First-principles data

According to HSE06-D3(BJ)//r2SCAN+rVV10, the reaction [C6H6N]* + HfCl4 → Cl* + [C6H6N]HfCl3 at a full inhibitor layer of aniline (bound by aniline + NH2* → C6H6N* + NH3; 3.8 per nm²) on aminated monoclinic HfO2(001), with 3.8 bridging NH2 and 3.8 bridging OH per nm² (1.06 nm² cell) (remark: not checked against measurements; the slab has a lower form) has a net reaction energy with reactants and products at infinite separation of 1.20 eV.